{"compound": "GaYB6N8", "space_group": "Pmm2", "system": "at 1 GPa", "method": "r²SCAN+rVV10", "density of states within about 0.4 eV of the Fermi level [states/eV per atom]": 0.103}